At the PBEsol, from the optical spectrum level, hexagonal scandium aluminum boride ScAlB4 (P6/mmm) (wavelength: 555, thickness: 10) shows an intraband plasma frequency of 5.74 eV.
According to r2SCAN, from the optical spectrum, rhombohedral Ba-Tl compound BaTl6 (R-3) has an intraband plasma frequency of 4.56 eV.
At the r2SCAN, from the optical spectrum level, monoclinic ZrBrClF (P21/m) shows an intraband plasma frequency of 2.59 eV.
According to r2SCAN, from the optical spectrum, CaPt2Ga2 (I4/mmm) has an intraband plasma frequency of 6.17 eV.
According to r2SCAN, from the optical spectrum, orthorhombic Pt-Zn compound Pt5Zn3 (Cmmm) has an intraband plasma frequency of 5.15 eV.
At the r2SCAN, from the optical spectrum level, tetragonal strontium platinum germanide SrPt2Ge2 (I4/mmm) (wavelength: 633, thickness: 10) shows an intraband plasma frequency of 5.58 eV.
According to r2SCAN, from the optical spectrum, monoclinic tantalum tungsten arsenide TaWAs4 (Cm) (wavelength: 633, thickness: 10) has an intraband plasma frequency of 3.30 eV.
At the r2SCAN, from the optical spectrum level, monoclinic copper nickel sulfide CuNiS4 (P21/c) shows an intraband plasma frequency of 3.19 eV.
According to r2SCAN, from the optical spectrum, Pd8Pt11Zn5 (P4/mmm) has an intraband plasma frequency of 3.66 eV.
According to r2SCAN, from the optical spectrum, rhombohedral zirconium tantalum carbide Zr3Ta2C5 (R-3m) has an intraband plasma frequency of 5.16 eV.
According to PBEsol, from the optical spectrum, cubic Li-Hg compound Li7Hg (Pm-3) (wavelength: 555, thickness: 10) has an intraband plasma frequency of 5.32 eV.
According to r2SCAN+rVV10, from the optical spectrum, tetragonal Cu-Hg compound CuHg2 (P4/mmm) has an intraband plasma frequency of 7.52 eV.
At the r2SCAN+rVV10, from the optical spectrum level, rhombohedral thallium niobium sulfide Tl2Nb3S6 (R32) shows an intraband plasma frequency of 2.05 eV.
At the r2SCAN, from the optical spectrum level, tetragonal Mg-V-Pt compound Mg3VPt4 (I4/mmm) (wavelength: 633, thickness: 10) shows an intraband plasma frequency of 5.29 eV.
At the PBE, from the optical spectrum level, LiAuSb (F-43m) (wavelength: 633, thickness: 10) shows an intraband plasma frequency of 6.00 eV.
According to r2SCAN, from the optical spectrum, B2 CaCd has an intraband plasma frequency of 6.47 eV.